Formula & Symmetry & System & Method & Remark & Result \\
\hline
B2 ScRu & Pm$\bar{3}$m & at 4 GPa & PBE & - & density of states within about 0.2 eV of the Fermi level 0.893 states/eV per atom; mean Fermi velocity 5.323 10⁵ m/s \\
NaKNb$_{2}$O$_{6}$ & R3 & - & mBJ & doubtful & hole mass (harmonic mean over directions) 1.909 m_e \\
WCu & P4/nmm & - & PET-OMat-S (machine-learned potential) & - & volume 14.3 Å³/atom \\
Tl$_{2}$CoGaF$_{7}$ & Imma & - & PBE+U & - & lattice constant a 7.763 Å; lattice constant b 10.77 Å; lattice constant c 8.412 Å \\
P$_{4}$S$_{5}$ (tetraphosphorus pentasulfide) & P2$_{1}$/m & +5.4% shear strain between [100] and [010] & SevenNet-l3i5+D3(BJ) (machine-learned potential) & doubtful: it relaxed to a cell whose proportions differ from the given one's by over 8% & energy relative to the unstrained cell 1.673 meV/atom; shear stress 0.445 GPa \\
WMoSb2 & P-6m2 & +1.6% biaxial strain in the (10-10) plane, other dimensions held & PBEsol & - & computed band gap 0.00 eV \\
W2PtAl5 & P4/mmm & - & EAM (force field) & - & elastic constant C44 36.65 GPa; Poisson's ratio (Hill average) 0.394 \\
Ba$_{2}$ZrTiO$_{6}$ & P4/mmm & -1% uniaxial strain along [001] & r2SCAN & doubtful & hole mass (harmonic mean over directions) 1.340 m_e \\
LuMn$_{6}$Sn$_{4}$Ge$_{2}$ & P6/mmm & - & PBE & - & energy of formation -0.21 eV/atom \\
SnSi$_{5}$C$_{6}$ & P3m1 & -2% uniaxial strain along [0001] & HSE06@PBE & - & computed band gap 1.85 eV \\
beta-lithium arsenate & - & +0.5% biaxial strain in the (001) plane & PET-OMAD-S (machine-learned potential) & - & volume 10.6 Å³/atom \\
Zn$_{7}$S$_{4}$Se$_{3}$ & R3m & R3m order with 14% unlike pairs & Stillinger-Weber (force field) & - & volume 21.1 Å³/atom \\
gamma-HMnO2 & P21/c & - & PBE & - & net moment 0.00 μB/atom \\
ordered Ge$_{1.5}$Si$_{1.5}$C & Pmm2 & +2.4% biaxial strain in the (001) plane & GFN1-xTB (tight binding) & - & density of states within about 0.4 eV of the Fermi level 0.126 states/eV per atom \\
Tl$_{2}$O (thallium(I) oxide) & - & freestanding sheet, -3% biaxial strain in its plane & r2SCAN & - & electron affinity 3.98 eV \\
ordered Ta$_{0.75}$Nb$_{0.25}$C & P$\bar{1}$ & C2/m order with 42% unlike pairs & PBE & - & density of states within about 0.4 eV of the Fermi level 0.334 states/eV per atom \\
CdHgSSe & P3m1 & -3% biaxial strain in the (0001) plane, other dimensions held & PBEsol & - & energy relative to the unstrained cell 21.00 meV/atom; mean in-plane stress, positive in tension -4.262 GPa \\
K$_{3}$CuCr$_{2}$O$_{8}$ & P$\bar{3}$m1 & on the lattice of K3NaCr2O8 & PBE+U & doubtful & hole mass (harmonic mean over directions) 8.315 m_e \\
ordered GeSe$_{0.25}$S$_{0.75}$ & Pm$\bar{3}$m & - & PBEsol & doubtful & volume 19.7 Å³/atom \\
Pb2NiWO6 & Fm-3m & +2% uniaxial strain along [001], other dimensions held & PBEsol & - & largest spin moment on one atom 1.591 μB; energy relative to the unstrained cell 3.060 meV/atom; uniaxial stress, positive in tension 4.277 GPa \\
Ag$_{6}$GaBi & Pmm2 & -0.75% biaxial strain in the (001) plane & SevenNet-0 (machine-learned potential) & - & energy relative to the unstrained cell 0.362 meV/atom; mean in-plane stress, positive in tension -0.400 GPa \\
In$_{2}$Ag$_{4}$Cl$_{5}$Br & P3m1 & - & SevenNet-0 (machine-learned potential) & - & volume 32.2 Å³/atom \\
Cs$_{2}$InYBr$_{6}$ & Fm$\bar{3}$m & - & MACE-MPA-0 (machine-learned potential) & - & volume 43.9 Å³/atom \\
Na$_{3}$V$_{6}$N$_{11}$ & P4bm & at 2.5 GPa & HSEsol & - & computed smallest direct gap 2.062 eV \\